First-principles data

## CCHCHCHCO on Rh(100)
rev-vdW-DF2 results
remark: this method missed its lab check
formation energy relative to CH4(g), H2O(g) and H2(g): 4.73 eV